When one HF molecule in Si₄₀C₄₄H₆₀ model of a-SiC:H at 42 at% H (most stable site in a single supercell, center 2.49 Å from the nearest unperturbed host atom, shortest guest–host distance d(H–H) = 1.59 Å) is calculated with PBE0-D3(BJ) on r²SCAN+rVV10 geometries (remark: not checked against measurements; the glass is a bond-switching model), the energy of solution from the gas phase (negative if energetically favourable) is -0.37 eV.
When one Kr atom in AlN (amorphous) (lowest-energy solute site in one amorphous cell, centred 2.5 Å from the nearest atom of the solute-free host, minimum solute–host separation r(Kr–Al) = 2.61 Å) is calculated with PBE0-D3(BJ) on r²SCAN+rVV10 geometries (remark: not checked against measurements; a learned potential made the glass), the energy of solution from the gas phase (negative if energetically favourable) is 2.15 eV.
We ran r2SCAN on interstitial C in Ir (Fm-3m) (most stable site, C next to 6 Ir, C taken from diamond) (remark: this method missed its lab check on heats of solution) and found that its heat of solution without zero-point correction is 2.76 eV.
We ran RPBE on rescaled r²SCAN geometries on interstitial C in W (Im-3m) (most stable site, C next to 6 W, C taken from diamond) (remark: the same calculation in r2SCAN missed its lab check on heats of solution) and found that its heat of solution without zero-point correction is 1.86 eV.
When a Si-for-Ti substitution in AlTi₂N (P6₃/mmc) is calculated with optB86b-vdW on r²SCAN geometries (remark: not checked against measurements), the Si impurity formation energy, referenced to bulk Si and bulk Ti is 3.65 eV.
We ran PBEsol on r²SCAN geometries on Ir interstitial in a-TaC (geometry-optimized from the largest cavities, site average) (remark: not checked against measurements; a learned potential made the glass; the glass settled further at some sites) and found that its solution energy with respect to elemental bulk Ir is -1.10 eV.
We ran r²SCAN+rVV10 on rescaled r²SCAN geometries on a S interstitial in AlTi (P4/mmm) (S absorbed from S₂ gas into its preferred site, coordinated to 4 Ti and 2 Al) (remark: not checked against measurements; run without spin, though r2SCAN would give the crystal moments) and found that its heat of solution without zero-point correction is -0.35 eV and its E_sol incl. r2SCAN ZPE is -0.30 eV.
We ran r2SCAN on a Pd-for-Ti substitution in TiSi₂ (Fddd) (rich conditions defined by equilibrium with the elemental solids or by vacancy formation energies falling to zero, other intermetallic or compound phases disregarded) (remark: not checked against measurements) and found that its Pd impurity formation energy in the Ti-rich limit, referenced to bulk Pd is 1.70 eV and its Pd impurity formation energy in the Si-rich limit, referenced to bulk Pd is 0.11 eV.
We ran PBEsol on r²SCAN geometries on an extra Mo atom in amorphous Nb2O5 (charge +6, Fermi level at mid-gap, mean over cells' lowest sites) (remark: not checked against measurements; a learned potential made the glass) and found that its solution energy with respect to elemental bulk Mo is -4.58 eV and its dissolution energy with respect to a free Mo atom is -11.70 eV.
We ran r2SCAN on H trapped at a vacancy of Ti in RuTi (Pm-3m) (H next to 2 Ru and 2 Ti, including the vacancy's formation, H taken from H2 gas, removed Ti referred to the pure element) (remark: not checked against measurements; it has a very soft mode at the vacancy, so its vibrations are rough) and found that its E_sol (with ZPE) is 3.46 eV.
We ran r2SCAN on Cu on V's site in VN (P-6m2) (remark: not checked against measurements) and found that its Cu impurity formation energy, referenced to bulk Cu and bulk V is 4.81 eV.
We ran rev-vdW-DF2 on r²SCAN+rVV10 geometries on one Cl2 molecule in non-crystalline silicon oxycarbide containing 9 atom % C but no H (simulation cell Si₄₂C₁₀O₆₄) (lowest-energy solute site in one amorphous cell, centred 3.28 Å from the nearest atom of the solute-free host, minimum solute–host separation r(Cl–O) = 2.73 Å) (remark: not checked against measurements; the glass is a bond-switching model; for the intact gas, which may also react with the glass) and found that its energy of solution from the gas phase (negative if energetically favourable) is -0.64 eV.
When a Ru-for-N substitution in Ta₄N₃ (I4/mmm) (ordered alloy, lowest of the nonequivalent sites, rich conditions capped by the pure elements or the onset of spontaneous vacancies, other compounds excluded) is calculated with optB86b-vdW on r²SCAN geometries (remark: not checked against measurements), the Ru impurity formation energy in the Ta-rich limit, referenced to bulk Ru is 5.63 eV and the Ru impurity formation energy in the N-rich limit, referenced to bulk Ru is 6.68 eV.
We ran r2SCAN on an O interstitial in Al₃Ni₂ (P-3m1) (most stable site, O next to 4 Al, host Ni displaced off the lattice sites, O taken from H2O with release of H2) (remark: not checked against measurements) and found that its heat of solution without zero-point correction is -0.09 eV and its E_sol (with ZPE) is -0.32 eV.
When one Kr atom in SiO₂ (amorphous) (lowest-energy solute site in one amorphous cell, centred 3.26 Å from the nearest atom of the solute-free host, minimum solute–host separation r(Kr–O) = 3.30 Å) is calculated with r²SCAN on r²SCAN+rVV10 geometries (remark: not checked against measurements; a learned potential made the glass), the energy of solution from the gas phase (negative if energetically favourable) is -0.07 eV.
When an Ga-atom interstitial in amorphous SiCN:H film material with hydrogen concentration of 21 at.% (q = +1 e, Fermi level in mid-gap, arithmetic mean over the global-minimum sites of the cells) is calculated with HSE06 on r²SCAN geometries (remark: not checked against measurements; the glass is a bond-switching model; the guest binds to a flaw of the glass in some cells; the glass settled further in some cells), the dissolution energy with respect to a free Ga atom is -2.64 eV.
When Cl trapped at a vacancy of C in TaC (Fm-3m) (Cl next to 6 Ta and 12 C, including the vacancy's formation, Cl taken from HCl with release of H2, removed C referred to the pure element) is calculated with PBEsol on rescaled r²SCAN geometries (remark: not checked against measurements), the heat of solution without zero-point correction is 4.03 eV and the E_sol incl. r2SCAN ZPE is 4.04 eV.
When a Ga-for-Ni substitution in NiSi (Pnma) is calculated with RPBE on r²SCAN geometries (remark: not checked against measurements), the Ga impurity formation energy, referenced to bulk Ga and bulk Ni is 2.62 eV.
When Mg interstitial in a-SiO₂ (q = +2 e, Fermi level in mid-gap, arithmetic mean over the global-minimum sites of the cells) is calculated with PBEsol on r²SCAN geometries (remark: not checked against measurements; a learned potential made the glass), the solution energy with respect to elemental bulk Mg is 0.01 eV and the dissolution energy with respect to a free Mg atom is -1.70 eV.
When one NH3 molecule in phosphorus-doped oxide (PSG) with 1 P per 8 Si (Si₃₂P₄O₇₄ cell) (lowest-energy solute site in one amorphous cell, centred 2.41 Å from the nearest atom of the solute-free host, minimum solute–host separation r(H–O) = 1.80 Å) is calculated with rev-vdW-DF2 on r²SCAN+rVV10 geometries (remark: not checked against measurements; the glass is a bond-switching model), the energy of solution from the gas phase (negative if energetically favourable) is -0.63 eV.
When one Cl2 molecule in methylated silica glass (SiCOH) with three Si atoms for every two methyl groups (simulation cell Si₂₇C₁₈O₄₅H₅₄) (lowest-energy solute site in one amorphous cell, centred 2.81 Å from the nearest atom of the solute-free host, minimum solute–host separation r(Cl–O) = 2.67 Å) is calculated with r²SCAN+rVV10 (remark: not checked against measurements; the glass is a bond-switching model; for the intact gas, which may also react with the glass), the energy of solution from the gas phase (negative if energetically favourable) is -0.47 eV and the zero-point energy (ZPE) contribution to the energy of solution is 0.02 eV.
When an extra V atom in amorphous Ta4N5 (relaxed from the largest voids, mean over sites) is calculated with r2SCAN (remark: not checked against measurements; a learned potential made the glass; the glass settled further at some sites), the solution energy with respect to elemental bulk V is -0.37 eV.
When Ti on Ru's site in RuAl (Pm-3m) (rich limits set by the pure elements or spontaneous vacancies, ignoring other compounds) is calculated with PBEsol on r²SCAN geometries (remark: not checked against measurements), the Ti impurity formation energy in the Ru-rich limit, referenced to bulk Ti is 0.13 eV and the Ti impurity formation energy in the Al-rich limit, referenced to bulk Ti is -1.12 eV.
When an isolated Zn atom dissolved in borosilicate glass (B/Si = 4/15) (q = +2 e, Fermi level in mid-gap, arithmetic mean over the global-minimum sites of the cells) is calculated with HSE06 on r²SCAN geometries (remark: not checked against measurements; the glass is a bond-switching model), the dissolution energy with respect to a free Zn atom is 1.43 eV.